rhombohedral Sr₆YFeB₆O₁₈ (R3̄, #148) by r²SCAN+U → average on-site harmonic force constant for strontium 115 N/m, average on-site harmonic force constant for yttrium 238 N/m, average on-site harmonic force constant for iron 257 N/m, average on-site harmonic force constant for boron 617 N/m, average on-site harmonic force constant for oxygen 299 N/m